First-principles data

Within r2SCAN meta-GGA, nickel(II) chromate (Cmcm) is found to have a shear modulus of 57 GPa and a Young's modulus of 140 GPa.
K6Na2MnMo6O24·12H2O (R-3m) was studied in r2SCAN+U+rVV10, where its shear modulus equals 12 GPa and its Young's modulus equals 32 GPa.
Within r2SCAN+U, Mn3SnP4O16 (Pm) is found to have a shear modulus of 41 GPa and a Young's modulus of 94 GPa.
MgY6Si2S14 (P3) was studied in r2SCAN meta-GGA, where its shear modulus equals 37 GPa and its Young's modulus equals 95 GPa.